rev-vdW-DF2 gives Pd incorporated on the Ni sublattice (4-fold site) in Ca2Ni3RhSb4 [C222] (1 out of 9) (remark: doubtful: it includes the strain energy of another functional's geometry) a substitution energy of -0.7 eV. PET-OMat-S (machine-learned potential) gives ordered Cs1.5K0.5In3 [I-4m2] a highest zone-centre vibration of the computed cell of 158.2 cm⁻¹. r2SCAN+rVV10 gives Pd substituting for Rh in MnRh2S4 [I41/amd] (1 in 8) (remark: doubtful) a net spin moment of the cell of 0.000 μB and a largest spin moment on one atom of 4.134 μB. r2SCAN+SOC gives Ag8Sr19YZn4 [Cm] a density of states within about 0.4 eV of the Fermi level of 0.791 states/eV per atom. PET-MAD-S 1.6 (machine-learned potential) predicts that Pd8Sc [C2/m] has a volume of 15 Å³/atom. HISS predicts that CuIn2Mn [P4/mmm] (remark: doubtful: it relaxed to a cell whose proportions differ from the given one's by over 8%) has a calculated band gap of 0.0 eV. r²SCAN gives AgVZr [P4/nmm] a lattice constant a of 3.090 Å, a lattice constant c of 11.20 Å, a density of 7.766 g/cm³, a mean distance to the nearest neighbour of 2.757 Å and a shortest distance between two atoms of 2.526 Å. HSE gives the (100) surface of AcZn2VN4 [I-42m] (13.4 Å film) an ionization potential of 5.6 eV.